Compound & Theory & Result \\
\hline
Al on Al(100) at −2% strain, at 320 K and 2 ML/s & VASP (PBE) & adatom diffusion barrier on a flat terrace 0.418 eV; barrier for diffusion down a step 0.279 eV; log₁₀ of the island number density in cm⁻² 12.60; relative exposed seed area (1 ML deposited) 2.81 %; atoms entering the seed layer via the exchange mechanism 0.0 % \\
Cu on Rh(100), at 440 K and 0.2 ML/s & DFT-PBE & adatom diffusion barrier on a flat terrace 0.592 eV \\
Pd/Pd(100) (T = 470 K, F = 0.02 ML/s) & VASP (PBE) & adatom diffusion barrier on a flat terrace 0.737 eV; log₁₀ of the island number density in cm⁻² 12.04; relative exposed seed area (1 ML deposited) 19.2 %; atoms entering the seed layer via the exchange mechanism 0.0 % \\
Rh/Rh(100) (T = 620 K, F = 0.5 ML/s) & VASP (PBE) & adatom diffusion barrier on a flat terrace 0.800 eV; barrier for diffusion down a step 1.03 eV; log₁₀ of the island number density in cm⁻² 12.34; relative exposed seed area (1 ML deposited) 27.9 %; atoms entering the seed layer via the exchange mechanism 0.0 % \\
Au/Pd(100) system at a strain of −2%, a growth temperature of 350 K and a deposition flux of 0.1 monolayers/s & VASP (PBE) & adatom diffusion barrier on a flat terrace 0.552 eV; barrier for diffusion down a step 0.488 eV; log₁₀ of the island number density in cm⁻² 12.33; relative exposed seed area (1 ML deposited) 1.91 %; atoms entering the seed layer via the exchange mechanism 0.0 % \\
Pd film deposited at 70 ML/s on the Rh(100) substrate held at 570 K & DFT-PBE & adatom diffusion barrier on a flat terrace 0.725 eV \\